Computed values

Crystal, Symmetry, Case, Method, Result
hexagonal Mg-Au compound Mg₃Au, #194, -, PBE, density 5.46 g/cc; E_compound − E_competing phases 19 meV atom⁻¹; E_coh 2.29 eV atom⁻¹; electronic DOS g(EF) 0.30 per eV per atom
tetragonal Bi₃ThO₄F₅, #85, -, r2SCAN, density 9.08 g/cc; E_compound − E_competing phases 47 meV atom⁻¹; E_coh 4.84 eV atom⁻¹
triclinic cobalt scandium oxide Co₅Sc₂O₁₂, #2, -, PBE, density 4.78 g/cc; E_compound − E_competing phases 15 meV atom⁻¹; E_coh 5.36 eV atom⁻¹; electronic DOS g(EF) 0.45 per eV per atom
orthorhombic Ba₄PI₄F, #23, -, r2SCAN+rVV10, density 4.54 g/cc; E_compound − E_competing phases 176 meV atom⁻¹; E_coh 4.02 eV atom⁻¹
PtIn, P213, -, r2SCAN, density 14.32 g/cc; E_compound − E_competing phases 98 meV atom⁻¹; E_coh 4.57 eV atom⁻¹; electronic DOS g(EF) 0.28 per eV per atom
cubic lithium nickel boride LiNi₃B, #221, -, r2SCAN, density 6.00 g/cc; E_coh 4.45 eV atom⁻¹; electronic DOS g(EF) 0.10 per eV per atom
CsBaBr2Cl, Pnma, no spin, PBE, density 3.47 g/cc; E_coh 3.53 eV atom⁻¹
orthorhombic chromium hydride CrH₂, #58, -, r2SCAN, density 4.00 g/cc; E_compound − E_competing phases 45 meV atom⁻¹; E_coh 2.68 eV atom⁻¹; electronic DOS g(EF) 0.35 per eV per atom